Computed values

With RPBE//rev-vdW-DF2, we obtain for CCHCHC(C)C(ads) → CCHCHCC(ads) + C(ads) on Ru(0001) a forward activation barrier from the adsorbed reactant of 0.97 eV.
Calculations on decomposition of adsorbed IrH(PF3)3 to adsorbed IrH(PF3)2 and adsorbed PF3 on the Ir(111) surface with optB88-vdW//rev-vdW-DF2 (remark: the same calculation in rev-vdW-DF2 missed its lab check; the saddle is mainly another motion than the bond's breaking) yield a forward activation barrier from the adsorbed reactant of 0.04 eV.
Calculations on the elementary step SiH2Br* + * → SiH2* + Br* on tetragonal WSi2(112) with Si termination with RPBE//rev-vdW-DF2 yield a forward activation barrier from the adsorbed reactant of 0.50 eV.
With optB88-vdW//rev-vdW-DF2, we obtain for the surface reaction Al(CH3O)(CH3)2_ads → Al(CH3O)(CH3)_ads + CH3_ads on Al3Ta(110), Al termination (remark: the same calculation in rev-vdW-DF2 missed its lab check; only an estimate, as no saddle converged; the top lies below the separated reactants or products) a forward activation barrier from the adsorbed reactant of 0.08 eV and a saddle-point energy with respect to the gaseous reactant of -1.91 eV.